Calculated properties

Q: What does PBEsol give for ordered Mg0.25Hg0.75Se (Pm-3m) (remark: doubtful: the cell and its end members may not have kept one structure)?
A: The enthalpy of mixing ΔH_mix from the Fm-3m end members MgSe and HgSe is 22.00 meV atom⁻¹.